Calculated properties

Q: What does r²SCAN give for the As-Hf pair (As_Si–Hf_Si) in quartz (silica) (space group P3221) (charge +1)?
A: The Bader charge of one O atom 0.7 Å from the defect center is -1.18 e, the Bader charge of one O atom 2.3 Å from the defect center is -1.33 e, the Bader charge of one O atom 2.5 Å from the defect center is -1.42 e, the Bader charge of one O atom 2.8 Å from the defect center is -1.33 e, the O QTAIM charge (single atom, 2.9 Å from the defect centre, lower-valued of 2 site types there) is -1.42 e and the Bader charge of one O atom 2.9 Å from the defect center (higher value of the 2 types at that distance) is -1.32 e.